{"formula": "MgCu₂SiSeTe₃", "sg": "Cm", "xc": "hybrid DFT (HSE06)", "me* [m₀]": 0.17}
{"formula": "Ca₂BrF₃", "sg": "Pn-3m", "xc": "hybrid DFT (HSE06)", "me* [m₀]": 0.52}